Simulation summary

Calculations on PuAu2Zn3 [P6/mmm] with DFT (r2SCAN) yield an interband imaginary permittivity ε″ at 3 eV of 8.4 and an interband imaginary permittivity ε″ at 5 eV of 7.8. With DFT (r2SCAN), we obtain for SrCoIn5 [P4/mmm] a bulk modulus of 52 GPa. Calculations on VSbO2 [C2/m] with r²SCAN+U yield a Re(ε) at 633 nm of -9.4 and an imaginary dielectric function ε2(633 nm) of 4.9. With hybrid DFT (HSE06), we obtain for Fr2RbTaPo4 [I-42m] a theoretical Eg of 1.83 eV.